{"formula": "Hg2Mg4SeTe5", "sg": "P3m1", "xc": "MACE-MPA-0 (machine-learned potential)", "volume [Å³ per atom]": 34.5}
{"formula": "HfAu4", "sg": "I4/m", "case": "uniaxial strain ε = +1% along [001]", "xc": "PET-OMat-S (machine-learned potential)", "volume [Å³ per atom]": 18.2}
{"formula": "Ti2CSb", "sg": "R-3m", "xc": "HSE06", "density of states within about 0.2 eV of the Fermi level [states/eV per atom]": 0.662, "mean Fermi velocity [10⁵ m/s]": 4.719}
{"formula": "TaRh2", "sg": "Cmcm", "xc": "r2SCAN+SOC", "volume [Å³ per atom]": 15.0}
{"formula": "Cd5Se3Te2", "sg": "R3m", "case": "uniaxial strain ε = -0.75% along [0001]", "xc": "HSE06", "mean transverse strain [%]": 0.219}
{"formula": "TiSi2-type RuAl2", "case": "at 8 GPa", "xc": "revTPSS", "volume [Å³ per atom]": 13.2}
{"formula": "La2Zn2PSbO2", "sg": "P4mm", "xc": "sX-LDA", "theoretical smallest direct gap [eV]": 0.690}
{"formula": "Sc3InO", "sg": "Pm-3m", "xc": "HSE06", "density of states within about 0.2 eV of the Fermi level [states/eV per atom]": 0.496}
{"formula": "Ge3Si3C2", "sg": "Cm", "xc": "PBEsol", "volume [Å³ per atom]": 15.4}
{"formula": "TiTaGe", "sg": "I4/mmm", "xc": "HSE06", "theoretical band gap [eV]": 0.00}
{"formula": "Ca4BiTe2Br", "sg": "I4/mmm", "case": "at 0.5 GPa", "xc": "HSE06", "lowest optical phonon at the zone centre (negative if imaginary) [cm⁻¹]": 50.90}
{"formula": "AgCu8", "sg": "I4/mmm", "xc": "r2SCAN", "density of states within about 0.2 eV of the Fermi level [states/eV per atom]": 0.290}
{"formula": "BaHN", "sg": "I4mm", "xc": "optB88-vdW", "theoretical smallest direct gap [eV]": 1.708}
{"formula": "silver tetrachloroaluminate (AgAlCl4)", "sg": "I-4", "xc": "HSE06", "volume [Å³ per atom]": 31.7}
{"formula": "BaCa2O3", "sg": "Immm", "xc": "MACE-MPA-0 (machine-learned potential)", "bulk modulus [GPa]": 86}
{"formula": "LiSeAsS", "sg": "Pm", "xc": "PBEsol", "electron effective mass [electron masses]": 0.09}